Calculated properties

At the r2SCAN+rVV10 level, cubic Na6VI8 [Fm-3m, No. 225] (remark: the magnetic order is undecided) shows a magnetic moment of 0.00 μB/atom. At the PBE level, monoclinic Cd2P3Cl [C2/c, No. 15] shows a magnetic moment of 0.00 μB/atom. According to r2SCAN+rVV10, monoclinic SbICl2 [P21/m, No. 11] has a magnetic moment of 0.00 μB/atom. According to r2SCAN, rhombohedral TlWF6 [R-3m, No. 166] (remark: the magnetic order is undecided) has a magnetic moment of 0.12 μB/atom. At the rev-vdW-DF2 level, Sn2SF2 [Imm2] shows a magnetic moment of 0.00 μB/atom. According to r2SCAN+U, LuVO3 perovskite has a magnetic moment of 0.40 μB/atom. At the PBE level, NaZn4Bi3 [R-3m] shows a magnetic moment of 0.00 μB/atom. According to r2SCAN+rVV10, monoclinic RbKCuBr4 [P21, No. 4] has a magnetic moment of 0.00 μB/atom. At the PBE level, cubic disilver oxide [Pn-3m, No. 224] shows a magnetic moment of 0.00 μB/atom. According to PBE, cubic Co2S [Fm-3m, No. 225] has a magnetic moment of 0.09 μB/atom. According to r2SCAN+U, triclinic MnFeOF3 [P-1, No. 2] has a magnetic moment of 0.00 μB/atom. According to r2SCAN, monoclinic Na7Ge2SbO10 [C2/m, No. 12] has a magnetic moment of 0.00 μB/atom. According to r2SCAN, triclinic (H3O)ZnAsO4 [P1, No. 1] has a magnetic moment of 0.00 μB/atom. At the r2SCAN level, hexagonal LiGdSi [P-62m, No. 189] shows a magnetic moment of 0.78 μB/atom. According to r2SCAN+rVV10, cubic RhSbSe [P213, No. 198] has a magnetic moment of 0.00 μB/atom. According to r2SCAN, hexagonal LaPt2B [P6222, No. 180] has a magnetic moment of 0.00 μB/atom.